{"formula": "amorphous InGaZnO4 of low density (5.53 g/cm³)", "case": "O atom (bonded to 1 In, 1 Ga and 2 Zn; 3.71 Å from the defect) at an O vacancy holding one H (charge +1; as H on metal; the missing O was bonded to 1 Ga and 2 Zn; nearest metals Ga at 1.7 Å, Zn at 1.8 Å, Zn at 2.4 Å, Zn at 3.3 Å and Zn at 3.4 Å)", "xc": "HSE06 on r2SCAN geometries", "remark": "such values missed their lab check; a learned potential made the glass", "quadrupole coupling C_Q of ¹⁷O [MHz]": -2.67}